DFT results

Formula & Case & Theory & Remark & on-site magnetic moment of Mg in the 0 charge state, integrated over the PAW sphere [μB] \\
\hline
B-O$_5$Ta$_2$ & magnesium-for-tantalum substitution & DFT-r2SCAN & this charge state isn't settled & 0.00 \\